crystal  case  functional  remark  result
ferroelectric orthorhombic HfO2  nitrogen–magnesium defect pair (N_O–Mg_Hf), charge +2, spin 1/2, on the O site with 3 Hf at a mean 2.10 Å, about C1 symmetry, nucleus: O with 4 Hf at 2.10 to 2.34 Å, 3.63 Å from the atom with the most spin  PBEsol on HSE06 geometries  the electron may be partly the host's own  isotropic hyperfine interaction with the oxygen-17 nucleus -3.01 MHz; ¹⁷O dipolar hyperfine coupling T (A∥ = a_iso + 2T) -1.80 MHz; nuclear quadrupole coupling constant of ¹⁷O 0.92 MHz; net unpaired spin inside the atomic Voronoi polyhedron 0.011 electrons
alpha-Al2O3  calcium dopant on an aluminum site, charge 0, spin 1/2, about C1 symmetry, nucleus: O with 4 Al at 1.87 to 2.15 Å and 1 O at 2.12 Å, 2.12 Å from the atom with the most spin  DD-PBE0 on HSE06 geometries  -  isotropic hyperfine interaction with the oxygen-17 nucleus -67.2 MHz; ¹⁷O dipolar hyperfine coupling T (A∥ = a_iso + 2T) -77.7 MHz; nuclear quadrupole coupling constant of ¹⁷O -8.12 MHz; net unpaired spin inside the atomic Voronoi polyhedron 0.468 electrons
B1 MgO  scandium–scandium defect pair (Sc_Mg–Sc_Mg), charge 0, spin 1, about D2h symmetry, nucleus: O with 5 Mg at 2.07 to 2.12 Å and 1 Sc at 2.25 Å, 2.25 Å from the atom with the most spin, mean of 4 alike  r²SCAN on HSE06 geometries  in a test radical the isotropic part was over 25% off the all-electron value  isotropic hyperfine interaction with the oxygen-17 nucleus -0.96 MHz; ¹⁷O dipolar hyperfine coupling T (A∥ = a_iso + 2T) -0.54 MHz
monoclinic ZrO2  strontium–niobium defect pair (Sr_Zr–Nb_Zr), charge 0, spin 1/2, about C1 symmetry, nucleus: O with 1 O at 2.09 Å and 4 Zr at 2.21 to 2.48 Å, 2.09 Å from the atom with the most spin  r²SCAN on HSE06 geometries  this charge is never the stable one; in a test radical the isotropic part was over 25% off the all-electron value  isotropic hyperfine interaction with the oxygen-17 nucleus -97.4 MHz; ¹⁷O dipolar hyperfine coupling T (A∥ = a_iso + 2T) -69.5 MHz